Calculated properties

compound; symmetry; system; method; remark; substitution energy [eV]
Ti₂ZnN (titanium zinc nitride); P6₃/mmc; C at the N position (C_{N}), 1 in 8; r2SCAN; -; 1.81
CaLa₂Zn₃ intermetallic; P4/mmm; Li at the Zn position (Li_{Zn}) (next to 4 Ca and 4 La), 1 in 12; r2SCAN; -; 0.50
In₃Ga₃PSb₅; Cm; Pb at the In position (Pb_{In}) (next to 1 P and 3 Sb), 1 in 9; optB88-vdW; doubtful: it includes the strain energy of another functional's geometry; 0.68
WIr2In; P4/mmm; Ag substituting for In, 1 in 8; PBEsol; -; -0.03
ZrGe; Pnma; As substituting for Ge, 1 in 16; HSE06; doubtful: it includes the strain energy of another functional's geometry; -0.10
MgB4; Pnma; Ta substituting for Mg, 1 in 8; SCAN; doubtful: it includes the strain energy of another functional's geometry; 2.92
TiCu₃Al₂ intermetallic; P6₃/mmc; In at the Al position (In_{Al}), 1 in 12; vdW-DF3-opt1; doubtful: it includes the strain energy of another functional's geometry; 0.87
HfIn₂ intermetallic; P4/mmm; Hg at the In position (Hg_{In}), 1 in 16; r2SCAN; -; 0.38